DFT results

monoclinic CrTiCl6 in C2/c
functional: r2SCAN+U+rVV10
enthalpy of formation: -1.66 eV atom⁻¹

monoclinic TiIrS4 in P2/m
functional: r2SCAN+rVV10
enthalpy of formation: -0.91 eV atom⁻¹

monoclinic Ac3Os2O10 in C2/m
functional: r²SCAN
enthalpy of formation: -2.55 eV atom⁻¹

orthorhombic LaAg5Se4 in Immm
functional: r²SCAN
enthalpy of formation: -0.64 eV atom⁻¹